We ran r2SCAN + spin-orbit coupling on PaKRb$_2$F$_8$ (I$\bar{4}$m2) and found that its r2SCAN gap with the coupling is 4.86 eV.
When K2TlRhF6 (Fm-3m) is calculated with r2SCAN + spin-orbit coupling, the r2SCAN gap with the coupling is 2.38 eV.
When SrZn(OH)$_4$·H$_2$O (P$\bar{1}$) is calculated with r2SCAN + spin-orbit coupling, the r2SCAN gap with the coupling is 4.21 eV.
When C$_6$H$_{16}$GeI$_2$P$_2$ (P$\bar{1}$) is calculated with r2SCAN + spin-orbit coupling, the r2SCAN gap with the coupling is 2.94 eV.
When FeNa$_4$H$_6$ (P4/mnc) is calculated with r2SCAN + spin-orbit coupling, the r2SCAN gap with the coupling is 1.66 eV.
We ran r2SCAN + spin-orbit coupling on ilmenite sodium metaniobate and found that its r2SCAN gap with the coupling is 4.57 eV. In experiments on NaNbO3 (Pbcm), the band gap is 3.4 eV (photoconductivity).
When Mo$_2$ZnBaO$_8$ (P$\bar{3}$m1) is calculated with r2SCAN + spin-orbit coupling, the r2SCAN gap with the coupling is 4.55 eV.
When NbSb3O8 (Pc) is calculated with r2SCAN + spin-orbit coupling, the r2SCAN gap with the coupling is 2.45 eV.
When SnO(SO4) (C2/c) is calculated with r2SCAN + spin-orbit coupling, the r2SCAN gap with the coupling is 3.75 eV.
When Ba4Te2SeS (P2/m) is calculated with r2SCAN + spin-orbit coupling, the r2SCAN gap with the coupling is 1.74 eV.
When InScS$_2$ (R$\bar{3}$m) is calculated with r2SCAN + spin-orbit coupling, the r2SCAN gap with the coupling is 0.61 eV.
When TlBS$_3$ (P2$_1$/c) is calculated with r2SCAN + spin-orbit coupling, the r2SCAN gap with the coupling is 1.84 eV.
We ran r2SCAN + spin-orbit coupling on LiGaSnF6 (P312) and found that its r2SCAN gap with the coupling is 4.30 eV.
We ran r2SCAN + spin-orbit coupling on VPbF$_7$ (P$\bar{1}$) and found that its r2SCAN gap with the coupling is 2.23 eV.
We ran r2SCAN + spin-orbit coupling on Cu2O (Fd-3m) and found that its r2SCAN gap with the coupling is 1.20 eV. Measurements on Cu2O (cuprite, Pn-3m) find a band gap of 2.2 eV.
When SrSbS3 (C2/m) is calculated with r2SCAN + spin-orbit coupling, the r2SCAN gap with the coupling is 0.69 eV.
When C$_8$H$_{14}$S$_4$ (P$\bar{1}$) is calculated with r2SCAN + spin-orbit coupling, the r2SCAN gap with the coupling is 3.81 eV.
When YAgF4 (Cmmm) is calculated with r2SCAN + spin-orbit coupling, the r2SCAN gap with the coupling is 2.72 eV.
We ran r2SCAN + spin-orbit coupling on C$_8$H$_{22}$I$_6$N$_2$Sn$_2$ (C2/c) and found that its r2SCAN gap with the coupling is 2.49 eV.
We ran r2SCAN + spin-orbit coupling on LaCa$_2$LiSe$_4$ (P2/m) and found that its r2SCAN gap with the coupling is 1.65 eV.
We ran r2SCAN + spin-orbit coupling on HgCdS2 (R-3m) and found that its r2SCAN gap with the coupling is 1.12 eV.
We ran r2SCAN + spin-orbit coupling on RbSrHgBi (F-43m) and found that its r2SCAN gap with the coupling is 0.63 eV.
We ran r2SCAN + spin-orbit coupling on Na$_2$Ge(OH)$_6$ (sodium hexahydroxogermanate(IV)) (R$\bar{3}$) and found that its r2SCAN gap with the coupling is 5.03 eV.
We ran r2SCAN + spin-orbit coupling on TaVIr2Ge2 (Pm) and found that its r2SCAN gap with the coupling is 0.58 eV.
We ran r2SCAN + spin-orbit coupling on CaSrSeS (R3m) and found that its r2SCAN gap with the coupling is 2.50 eV.
We ran r2SCAN + spin-orbit coupling on C$_9$H$_{10}$ClN$_3$O$_5$Ru (P$\bar{1}$) and found that its r2SCAN gap with the coupling is 2.74 eV.
When FeSi4As4 (P1) is calculated with r2SCAN + spin-orbit coupling, the r2SCAN gap with the coupling is 1.17 eV.
We ran r2SCAN + spin-orbit coupling on Cs$_4$SBrF (P2$_1$/m) and found that its r2SCAN gap with the coupling is 2.24 eV.
When ZnSnGe2O6 (C2/c) is calculated with r2SCAN + spin-orbit coupling, the r2SCAN gap with the coupling is 2.64 eV.
When Bi5O7(NO3) (P21/c) is calculated with r2SCAN + spin-orbit coupling, the r2SCAN gap with the coupling is 3.00 eV.
When Pb$_2$SrRb$_3$F$_9$ (P$\bar{3}$m1) is calculated with r2SCAN + spin-orbit coupling, the r2SCAN gap with the coupling is 3.67 eV.
We ran r2SCAN + spin-orbit coupling on AgLaSrS$_3$ (C2/m) and found that its r2SCAN gap with the coupling is 1.31 eV.